clean wurtzite ZnO(10$\bar{1}$0), surface Zn atom (bonded to 3 O, and to Si of the adsorbate; 0.3 Å above the adsorbate-free surface's top heavy atom) beside the adsorbed product of the step Si2Cl6 → SiCl3* + SiCl3* (SiCl3 = trichlorosilyl), coverage 0.75 per nm² by HSE06 ΔSCF on r²SCAN+rVV10 geometries (remark: its lab check passed, but had no case like this; the product may have lower forms) → E$_B$(Zn 2p3/2) − E$_B$(substrate Zn 2p3/2) 0.79 eV